[r2SCAN molecular dynamics] germanium (100) (clean p(2×2) asymmetric-dimer starting surface, HCl uptake 0.8 nm⁻²), recoil ejection of Cl from the surface, outermost Cl coordinated to 1 Ge of the surface, one run after a 4.011 eV kick straight out along the normal, lateral cell area 1.28 nm², 0 K: rise of the Cl (at 13.13 fs) = 0.58 Å, rise of the Cl (at 24.12 fs) = 1.00 Å, rise of the Cl (at 41.72 fs) = 1.55 Å, rise of the Cl (at 61.52 fs) = 2.04 Å, rise of the Cl (at 83.52 fs) = 2.50 Å
[r2SCAN molecular dynamics] platinum (111) (clean starting surface, added chlorine coverage 1.2 nm⁻²), recoil ejection of Cl from the surface, outermost Cl atom with 3 Cl-Pt bonds to the surface, 3.014 eV recoil along the outward surface normal, 0.80 nm² cell, 0 K, single trajectory: rise of the Cl (at 14.49 fs) = 0.57 Å, rise of the Cl (at 27.71 fs) = 1.01 Å, rise of the Cl (at 47.81 fs) = 1.53 Å, rise of the Cl (at 73.92 fs) = 2.03 Å, rise of the Cl (at 105.18 fs) = 2.50 Å
[r2SCAN molecular dynamics] a-HfO2 dosed with 0.8 HCl per nm², starting from the bare surface, recoil ejection of Cl from the surface, outermost Cl coordinated to 1 Hf of the surface, one run after a 6.135 eV kick straight out along the normal, lateral cell area 1.19 nm², 0 K (remark: a learned potential made the glass): rise of the Cl (at 10.3 fs) = 0.58 Å, rise of the Cl (at 19.3 fs) = 1.03 Å, rise of the Cl (at 29.8 fs) = 1.51 Å, rise of the Cl (at 41.8 fs) = 2.00 Å, rise of the Cl (at 55.3 fs) = 2.51 Å, rise of the Cl (at 70.3 fs) = 3.02 Å